DFT results

| crystal | case | theory | remark | log10 of the net rate per site in s⁻¹, ignoring competing reactions (150 °C) | log10 of the net rate per site in s⁻¹, ignoring competing reactions (250 °C) | log10 of the net rate per site in s⁻¹, ignoring competing reactions (350 °C) |
|---|---|---|---|---|---|---|
| amorphous HfO2 with 6.7 OH per 100 Å² of surface | reaction O-H* + Hf(NMe2)4 → O-Hf(NMe2)3* + HNMe2 (Hf(NMe2)4 = tetrakis(dimethylamido)hafnium) at a full inhibitor layer of phenylphosphonic acid (bound by PhPO3H2 + OH* → PC6H5O3* + H* + H2O; 3.3 per nm²), less one molecule per cell,, in-plane cell area 1.19 nm², pressure of the gas 10 Pa | transition-state theory on rev-vdW-DF2//r²SCAN+rVV10 | not checked against measurements; one patch of a glass that a learned potential made; with estimated vibrations | -4.5 | -4.7 | -4.8 |